Computed values

Formula & Symmetry & Method & Average Bader volume of Na [Å^3] & Average Bader volume of Ba [Å^3] & Average Bader volume of C [Å^3] & Average Bader volume of N [Å^3] \\
\hline
Na2Ba3(CN2)4 & P21/c & r2SCAN meta-GGA & 8.5 & 24.9 & 6.6 & 18.2 \\